First-principles data

| Compound | System | Theory | Remark | Result |
|---|---|---|---|---|
| atomic S adsorbed on bare NiSi(010), in the setting Pnma, whose b is the shortest axis | adsorbate surface density 0.89 × 10¹⁸ m⁻² | vdW-DF2 | not checked against measurements; the thin slab distorts; the surface is metastable, as it has a lower form; a bond of the surface opens | adsorption energy (negative if bound) -4.34 eV |
| acetic acid adsorbed on bare anatase TiO2(101) | molecular adsorption, coverage 0.86 nm⁻² | ωB97M-V//r²SCAN+rVV10 | - | adsorption energy (negative if bound) -1.32 eV |
| TiF₄ adsorbed on the (0001) face of β-Si₃N₄ carrying 6.0 × 10¹⁴ cm⁻² NH₂ and 6.0 × 10¹⁴ cm⁻² NH | molecular adsorption, coverage 0.67 nm⁻² | r²SCAN+rVV10 | not checked against measurements | adsorption energy (negative if bound) -1.26 eV |
| acetic acid adsorbed on a free monolayer of MoS2, with one top S in 16 missing | molecular adsorption, coverage 0.72 nm⁻² | rev-vdW-DF2//r²SCAN+rVV10 | not checked against measurements | adsorption energy (negative if bound) -0.35 eV |
| OH adsorbed on amorphous Al2O3 with 7.2 OH per nm² | molecular adsorption, coverage 0.90 nm⁻² | RPBE-D3//r²SCAN+rVV10 | not checked against measurements; one small patch, and a learned potential made the glass; the surface is metastable, as it has a lower form; at best metastable, as a reacted form is lower in r2SCAN+rVV10 | adsorption energy (negative if bound) -1.09 eV |
| WCl₆ adsorbed on α-quartz SiO₂(0001) with 9.7 × 10¹⁴ geminal silanols per cm² | molecular adsorption, coverage 0.70 nm⁻² | rev-vdW-DF2//r²SCAN+rVV10 | the same calculation in r2SCAN+rVV10 missed its lab check | adsorption energy (negative if bound) -0.35 eV |
| W(CO)6 adsorbed on bare TiN(100) | coverage 0.86 per nm², intact | vdW-DF2 | the same calculation in r2SCAN+rVV10 missed its lab check | adsorption energy (negative if bound) -0.86 eV |
| CH₃ on the Si-terminated (111) surface of C54-phase TiSi₂ | - | optB88-vdW//rev-vdW-DF2 | the same calculation in rev-vdW-DF2 missed its lab check | adsorption energy E_ads (negative = bound) -2.11 eV; formation energy with CH₄(g) and H₂(g) as reference states 0.30 eV |
| O₂ on amorphous InGaZnO₄ with 6.9 OH/nm² | molecular adsorption, coverage 0.86 nm⁻² | rev-vdW-DF2//r²SCAN+rVV10 | not checked against measurements; one small patch, and a learned potential made the glass; the surface is metastable, as it has a lower form | adsorption energy (negative if bound) -0.14 eV |
| NH₂/Si(100)-(2×1)-H (one H bonded to each dimer atom) | molecular adsorption, coverage 0.85 nm⁻² | rev-vdW-DF2//r²SCAN+rVV10 | not checked against measurements; at best metastable, as a reacted form is lower in r2SCAN+rVV10; a bond of the surface opens | adsorption energy (negative if bound) -1.77 eV |
| WI₃/t-WSi₂(112) (Si-terminated) | - | rev-vdW-DF2 | this method missed its lab check | adsorption energy E_ads (negative = bound) -6.09 eV; E_f [reference phases: W(s), HI(g), H₂(g)] -4.20 eV |
| Al(N(CH3)2)3 adsorbed on Al-terminated γ-TiAl(110) | - | rev-vdW-DF2 | this method missed its lab check | adsorption energy E_ads (negative = bound) -2.71 eV; formation energy relative to Al(s), CH₄(g), NH₃(g) and H₂(g) 2.27 eV |
| WF6 adsorbed on Si0.5Ge0.5(100)-(2×1), with one H on each dimer atom | coverage 0.82 per nm², intact | rev-vdW-DF2//r²SCAN+rVV10 | not checked against measurements; the gap nearly closes, so it's sensitive to the cell and method; one random arrangement of the alloy | adsorption energy (negative if bound) -0.30 eV |
| Ru(PhEt)(chd) adsorbed on Ru(0001) precovered with 7.5 NH per nm² | 1.59 nm² cell, PhEt: ethylbenzene, chd: 1,3-cyclohexadiene | r²SCAN+rVV10//rev-vdW-DF2 | the same calculation in rev-vdW-DF2 missed its lab check on clean surfaces | adsorption energy E_ads (negative = bound) -1.21 eV |
| CH₃NCH₂/Mo(110) | - | rev-vdW-DF2 | this method missed its lab check | adsorption energy E_ads (negative = bound) -2.67 eV; energy of formation from CH₄(g), NH₃(g) and H₂(g) 0.44 eV |
| adsorbed CH₄ on the aluminum-terminated (001) surface of θ-phase CuAl₂ already carrying 8.2 CH₃ per square nanometer | periodic surface cell of 1.46 square nanometres | r²SCAN+rVV10//rev-vdW-DF2 | the same calculation in rev-vdW-DF2 missed its lab check on clean surfaces | adsorption energy E_ads (negative = bound) -0.13 eV; change in adsorbate binding energy from the clean surface (positive = weakened, negative = strengthened) -0.01 eV |
| BiCl₃ adsorbed on the clean Cu(111) surface | molecular adsorption, coverage 1.14 nm⁻² | rev-vdW-DF2 | the same calculation in r2SCAN+rVV10 missed its lab check; at best metastable, as a reacted form is lower in r2SCAN+rVV10 | adsorption energy (negative if bound) -0.53 eV |
| CoI2 adsorbed on Si-terminated CoSi2(111) | - | rev-vdW-DF2 | this method missed its lab check | adsorption energy E_ads (negative = bound) -4.01 eV; E_f [reference phases: Co(s), HI(g), H₂(g)] -2.93 eV |
| SiMe3Cl adsorbed on hydroxylated β-Ga2O3(010), with 5.8 terminal OH and 5.8 bridging OH per nm² | molecular adsorption, coverage 0.73 nm⁻² | rev-vdW-DF2//r²SCAN+rVV10 | not checked against measurements; at best metastable, as a reacted form is lower in r2SCAN+rVV10 | adsorption energy (negative if bound) -0.56 eV |
| surface-bound CH₂CHCCH on (10-11)-oriented hexagonal MoSi₂ with silicon termination | - | RPBE//rev-vdW-DF2 | the same calculation in rev-vdW-DF2 missed its lab check | adsorption energy E_ads (negative = bound) -2.42 eV; formation energy with CH₄(g) and H₂(g) as reference states 4.70 eV |
| CH2F2 adsorbed on bare cubic TaN(100), distorted | coverage 0.65 per nm², intact | r²SCAN+rVV10 | this method missed its lab check; the thin slab distorts; the surface is metastable, as it has a lower form | adsorption energy (negative if bound) -0.62 eV |
| ZnEt2 adsorbed on bare wurtzite ZnO(10-10) | coverage 0.54 per nm², intact | ωB97M-V//r²SCAN+rVV10 | not checked against measurements; at best metastable, as a reacted form is lower in r2SCAN+rVV10 | adsorption energy (negative if bound) -1.74 eV |
| adsorption structure of RuO₄ on bare, non-hydroxylated m-HfO₂(-111) | molecular adsorption, coverage 0.76 nm⁻² | RPBE-D3//r²SCAN+rVV10 | not checked against measurements; the gap nearly closes, so it's sensitive to the cell and method | adsorption energy (negative if bound) -0.59 eV |
| Al(CH₃)₃ on Al/Ni-terminated NiAl(110) with 7.5 preadsorbed Cl atoms/nm² | periodic surface cell of 0.94 square nanometres | rev-vdW-DF2 | this method missed its lab check on clean surfaces | adsorption energy E_ads (negative = bound) -0.57 eV |
| benzene adsorbed on amorphous Si2N2O with 1.7 NH2, 3.4 OH and 3.4 NH per nm² | coverage 0.85 per nm², intact | HSE06-D3//r²SCAN+rVV10 | not checked against measurements; one small patch, and a learned potential made the glass; the surface is metastable, as it has a lower form | adsorption energy (negative if bound) -0.58 eV |
| Al(CH₃)₂Cl on the Al-terminated (110) surface of Al₃Ti | - | rev-vdW-DF2 | this method missed its lab check; an adsorbate has partly split; some starts fell apart, so it may be short-lived | adsorption energy E_ads (negative = bound) -1.05 eV; formation energy relative to Al(s), CH₄(g), HCl(g) and H₂(g) -0.90 eV |